With evGW0@PBEsol, we obtain for Cu₄Zn₂Si₂Se₅S₃ in P1, #1 (strained +4.5% in shear between [001] and [100]) a theoretical band-gap energy of 1.8 eV.
With PBEsol+DMFT, we obtain for Ti₄PtAg in P4/mmm, #123 a theoretical band-gap energy of 0.0 eV.